DFT results

When CsPb2F5 (I-4m2) is calculated with PBE0, the computed band gap is 5.07 eV.